Simulation summary

WO3 in the amorphous state, reaction W-O + HBr → W-Br + H-O of one molecule with one W-O bond, at one 1.7 Å bond picked for a low transition state, with the attacked W bonded to 5 O, and the leaving O to 1 W, in the product | r2SCAN+rVV10 (remark: a learned potential made the glass; other bonds change too; its cells are open ones, with large voids; the attacked bond doesn't fully break) | Bader charge of the attacked W 3.04 e | Bader charge of the leaving O -1.11 e | Bader charge of the molecule's Br -0.44 e | Bader charge of the transferred H 0.68 e